We ran r2SCAN+rVV10 on the etch step (*Si)2(*SiH)Si(NH2) + H2O(g) + H2O(g) → (*Si)2(*SiH)Si(OH) + H2O(g) + NH3(g) (H2O replacing NH2, with a second H2O as the proton's relay) on slab of Si(100)-(2×1) with one NH2 and one H bonded to every dimer, NH2 lining one side of the row and H the other (1.18 nm² surface cell) (remark: its k-points omit Γ, so the gap may be too wide) and found that its vacuum-aligned HOMO level of the starting slab is -4.54 eV, its slab LUMO energy vs. vacuum before the reaction step is -3.02 eV, its vacuum-aligned highest occupied level of the product slab, free of gaseous products is -4.54 eV and its lowest unoccupied eigenvalue of the reacted slab, referenced to the vacuum level, with no gas-phase products present is -2.99 eV. We ran r2SCAN+rVV10 on Ge(111), with one H on each top Ge atom, after replacing 7.2 H per nm² by I (1.25 nm² cell) (remark: this method missed its lab check on level shifts) and found that its E_HOMO of the slab (vs. vacuum level) is -4.92 eV and its E_LUMO − E_vac of the slab is -4.49 eV. We ran r2SCAN+rVV10 on a neutral Sn atom on Si's site in hydrogen-covered (000-1) surface of 4H-SiC (0.98 nm² supercell) (remark: its k-points omit Γ, so the gap may be too wide) and found that its highest occupied level of the slab (with Sn in the sixth atomic layer, relative to vacuum) is -4.11 eV and its lowest unoccupied level of the slab (with Sn in the sixth atomic layer, relative to vacuum) is -0.98 eV. We ran r2SCAN+rVV10 on the reaction O-H* + InCl3 → O-InCl2* + HCl (first ligand exchange) on α-cristobalite SiO2(101) with 4.9 single silanols per nm² (1.63 nm² cell) and found that its vacuum-referenced highest occupied level of the unreacted slab is -8.31 eV, its energy of the slab's lowest unoccupied state relative to the vacuum level before reaction is -1.59 eV and its Δμ⊥ per cell (TS minus unreacted surface, positive toward vacuum) is -0.42 e Å. When initially clean monoclinic HfO2(-111) with 3.1 O per nm² each replaced by 2 Br (1.31 nm² surface cell) is calculated with r2SCAN+rVV10, the E_HOMO of the slab (vs. vacuum level) is -6.96 eV and the E_LUMO − E_vac of the slab is -3.71 eV. We ran r2SCAN+rVV10 on the etch step (*GeH)(*Si)2SiF + HF(g) → (*Si)2SiF2 + *GeH2 (HF breaking the Si-Ge dimer bond) on (2×1)-reconstructed Si0.5Ge0.5(100) surface with each dimer atom terminated by one hydrogen atom (Si site with initial bond lengths Si–F 1.62 Å, Si–Si 2.35 and 2.36 Å, Si–Ge 2.46 Å, cleavage of the 2.46 Å bond, 1.22 nm² surface cell) (remark: its k-points omit Γ, so the gap may be too wide; one random arrangement of the alloy) and found that its vacuum-aligned HOMO level of the starting slab is -5.23 eV and its slab LUMO energy vs. vacuum before the reaction step is -3.62 eV. We ran r2SCAN+rVV10 on the etch step (*N)2(*NH)SiF + NH3(g) → (*N)2SiF(NH2)···*NH2 (NH3 adding across the Si-N back bond (to *NH)) on NH2/NH-terminated β-Si3N4(0001) (6.0 NH2/nm², 6.0 NH/nm²) (1.50 nm² surface cell) and found that its vacuum-aligned HOMO level of the starting slab is -4.42 eV, its slab LUMO energy vs. vacuum before the reaction step is -0.56 eV and its Δμ⊥ per cell (initial surface → TS, outward positive) is 0.17 e Å. When the etch step *GaF3 + HF(g) → *GaF3-F + H (on 1 O) (HF splitting its H-F bond) on fluorinated β-Ga2O3(010), with 2.9 terminal F and 8.7 bridging F per nm² (1.37 nm² surface cell) is calculated with r2SCAN+rVV10 (remark: the surface is metastable, as it has a lower form), the vacuum-aligned HOMO level of the starting slab is -8.95 eV, the slab LUMO energy vs. vacuum before the reaction step is -5.68 eV and the Δμ⊥ per cell (initial surface → TS, outward positive) is -0.20 e Å. When the reaction O-GaCl2* + H2O → O-GaCl(OH)* + HCl (co-reactant's ligand exchange; following O-H* + GaCl3 → O-GaCl2* + HCl; the grafted Ga is bonded to one O and one OH of the surface) on OH-terminated amorphous InGaZnO4 (6.9 OH nm⁻²) (1.16 nm² supercell) is calculated with r2SCAN+rVV10 (remark: one patch of a glass that a learned potential made), the vacuum-referenced highest occupied level of the unreacted slab is -7.42 eV, the energy of the slab's lowest unoccupied state relative to the vacuum level before reaction is -5.24 eV and the Δμ⊥ per cell (TS minus unreacted surface, positive toward vacuum) is 0.35 e Å. When initially bare monoclinic ZrO2(-111), after adsorbing 3.0 HCl per nm² (1.33 nm² cell) is calculated with r2SCAN+rVV10, the E_HOMO of the slab (vs. vacuum level) is -7.39 eV and the E_LUMO − E_vac of the slab is -3.31 eV. We ran r2SCAN+rVV10 on a full inhibitor layer of acetic acid (bound by AcOH + OH* → C2H3O2* + H2O) on amorphous Ta2O5 surface with an OH density of 4.7 nm⁻² (3.9 molecules per nm² in a 1.27 nm² surface cell) (remark: one patch of a glass that a learned potential made; the slab has a lower form) and found that its absolute energy of the slab's highest occupied level (vs. vacuum) is -5.87 eV and its E_CBM − E_vac of the slab is -2.81 eV. We ran r2SCAN+rVV10 on an inhibitor layer of (dimethylamino)trimethylsilane (bound by SiMe3(NMe2) + H* → SiC3H9* + C2H7N) on amorphous Al2O3 with 7.2 OH per nm² (1.11 nm² cell, 0.9 molecules per nm²) (remark: one patch of a glass that a learned potential made; the slab has a lower form) and found that its absolute energy of the slab's highest occupied level (vs. vacuum) is -6.45 eV and its E_CBM − E_vac of the slab is -2.20 eV. We ran r2SCAN+rVV10 on the etch step (*NH)2(*O)Si(OH) + HF(g) + NH3(g) → (*NH)2(*O)SiF + H2O(g) + NH3(g) (HF replacing OH, with NH3 as the proton's relay) on amorphous Si2N2O with 1.7 × 10¹⁴ NH2/cm², 3.4 × 10¹⁴ OH/cm² and 3.4 × 10¹⁴ NH/cm² (reacting Si: initial d(Si-O) = 1.62, 1.66 Å, d(Si-N) = 1.70, 1.73 Å, 1.62 Å bond broken, 1.18 nm² supercell) (remark: its edge-sharing tetrahedra may be unusually reactive; one patch of a glass that a learned potential made; one site of one small amorphous model; the surface is metastable, as it has a lower form) and found that its vacuum-aligned highest occupied level of the product slab, free of gaseous products is -5.53 eV, its lowest unoccupied eigenvalue of the reacted slab, referenced to the vacuum level, with no gas-phase products present is -1.09 eV and its Δμ⊥ per cell (outward positive, post-step minus pre-step surface, any gas product gone) is 0.03 e Å. When a single layer of MoS2 in which 1.4 S per nm² have been exchanged for F (1.40 nm² surface cell) is calculated with r2SCAN+rVV10, the E_HOMO of the slab (vs. vacuum level) is -5.16 eV and the E_LUMO − E_vac of the slab is -4.55 eV. When the etch step HBr(g) → Br (on 3 In) + H (on 1 O) (HBr splitting its H-Br bond, starting over In and O) on fluorinated bixbyite In2O3(111), with 3.4 bridging F per nm² (1.78 nm² cell) is calculated with r2SCAN+rVV10, the vacuum-aligned HOMO level of the starting slab is -7.26 eV, the slab LUMO energy vs. vacuum before the reaction step is -5.52 eV and the out-of-plane dipole change per cell with the reaction products still adsorbed (relative to the surface before reaction, positive outwards) is 0.03 e Å.